Computed values

At the DFT (r2SCAN) level, a Zn atom (bonded to 4 O; 3.73 Å from the defect) at an O vacancy holding one H (charge -1; as H on metal; the missing O was bonded to 1 In, 1 Ga and 2 Zn; nearest metals Ga at 1.2 Å, Ga at 1.7 Å, Ga at 2.8 Å, Zn at 3.0 Å and In at 3.3 Å) in amorphous InGaZnO4 (cooled at 3 K/ps) (remark: such values missed their lab check; a learned potential made the glass; it may ionize in a larger cell; metals trap two of the electrons, and in HSE06 such forms are almost never as stable as charge +1) shows an electric quadrupole interaction constant C_Q(⁶⁷Zn) of -21.6 MHz and an EFG asymmetry parameter η of 0.61.